First-principles data

Sn2K (space group Fd-3m, No. 227) / GGA-PBE (remark: doubtful) / near-Fermi-level density of states (DOS, window half-width ≈ 0.2 eV): 0.957 states/eV per atom
AlGa5P6 (space group C222, No. 21), -1.2% biaxial strain in the (001) plane / r2SCAN meta-GGA / a-axis lattice constant: 5.391 Å / lattice parameter b: 16.17 Å / c-axis lattice parameter: 5.513 Å / theoretical density: 3.879 g/cm3 / mean distance to the closest neighbouring atom: 2.351 Å / minimum distance from Ga to its nearest neighbors: 2.351 Å
In2GaAlN4 (space group Cm), +0.75% uniaxial strain along [100] / GGA-PBE / electron effective mass: 0.10 mₑ
GeSnSe4, sheet / GGA-PBEsol / electron affinity: 5.52 eV